With DFT-r2SCAN, we obtain for V_O with added N near the a-Al2O3/a-InGaZn4O7 interface (within non-crystalline InGaZn4O7, 2.2 Å from interface no. 1) (remark: one site in one model; shallow levels aren't counted; includes a wider rearrangement of the stack) a preferred charge state for a Fermi level at the valence band top of amorphous InGaZn4O7 of 3 e and an equilibrium defect charge in the n-type limit, EF = EC of amorphous InGaZn4O7 of -1 e. Calculations on Ga on Hf's site near the interface of amorphous HfO2 on amorphous InGaZn4O7 (0.7 Å into the amorphous HfO2 from interface 1, at a site bonded to 5 O) with DFT-r2SCAN (remark: one site in one model; shallow levels aren't counted) yield a preferred charge state for a Fermi level at the valence band top of amorphous InGaZn4O7 of 1 e and an equilibrium defect charge in the n-type limit, EF = EC of amorphous InGaZn4O7 of -1 e.